| Crystal | Space group | Case | Functional | Remark | Result |
|---|---|---|---|---|---|
| an isolated pair of neutral Ge and Ta atoms | - | lowest electronic state found, relative to the separate atoms | scalar-relativistic LDA | not checked against measurements; lacks spin-orbit coupling, which matters here | interaction energy ΔE_int at 1.6 Å 8.524 eV; interaction energy ΔE_int at 1.8 Å 0.352 eV; interaction energy ΔE_int at 2 Å -3.011 eV; interaction energy ΔE_int at 2.2 Å -4.058 eV |
| aqueous cleavage of the B-N bond of B(OH)2-NHBH2 (a cluster model of boron nitride) by HF with H3O⁺ | - | explicit solvation by 3 extra waters, 1 molar etchant in preassociated form, associative channel | LC-ωPBE-D3(BJ)/SMD//B3LYP-D4 | this method missed its lab check; the change with temperature is unreliable | log₁₀(k_TST/s⁻¹) per bond (80 °C, [preassociated etchant] = 1 M) 1.9 |
| SiO2 on Si(001) (model 2) | - | O atom (bonded to 2 Si at 1.59 Å with an angle of 163°; 3.6 Å from the defect's centre; 3.9 Å into the amorphous SiO2 from the interface) at an O vacancy (charge 0; 2.5 Å into the amorphous SiO2 from the interface) in a stack | r²SCAN ΔSCF on HSE06 geometries | atoms' shifts narrowly missed their lab check; one small model of the interface | O 1s core-level shift (CLS) referenced to the same atom in the defect-free cell -0.10 eV |
| loss of one H atom from adsorbed CH2CH to the Mo(110) surface, leaving C2H2* and H* | - | - | optB88-vdW//rev-vdW-DF2 | not checked against measurements | ΔE_r (each adsorbed species calculated separately) -1.10 eV |
| 2-atom Ir cluster on bare hexagonal La2O3(0001) | - | lowest-energy isomer located, incl. any surface reaction | rev-vdW-DF2 | the same calculation in r2SCAN+rVV10 missed its lab check; may include a change of the surface itself; it reacts with the surface, and a lower structure may well be missing | average adatom–adatom binding energy per atom of the cluster, isolated-adatom reference (positive = attractive) 1.15 eV; energy per atom relative to the bulk metal 3.28 eV; average binding energy per atom of the supported cluster, free-atom reference (positive = bound) 4.43 eV |
| rhombohedral CaSi2 | No. 166 | Si-site vacancy (V_Si), Si 6c site with nearest-neighbor Si at 2.38 Å | PBEsol + dilute-defect thermodynamics | not checked against measurements | E_f,eff (low T, stoichiometric composition) 0.98 eV |
| polar orthorhombic (Pca21) ZrO2 with La on 3.12% of the cation sites and Nb on 3.12% of the cation sites | - | stress-free, one quasi-random Zr30LaNbO64 cell, uniform polarization reversal through the tetragonal structure | DFT-LDA | the same calculation in r2SCAN+rVV10 missed its lab check; real films switch at far lower fields | intrinsic E_c from the steepest slope of the path (forward) 9.7 MV/cm; E_c (intrinsic, max. path slope, backward) 9.9 MV/cm |
| polar orthorhombic (Pca21) ZrO2 with Sc on 6.25% of the cation sites and V on 6.25% of the cation sites | - | cell and ions relaxed to zero stress, single Zr28Sc2V2O64 SQS cell | r²SCAN+rVV10 | - | V/N_cation 33.86 Å^3; ⟨δ_polar⟩ of the anions from fluorite sites 0.225 Å |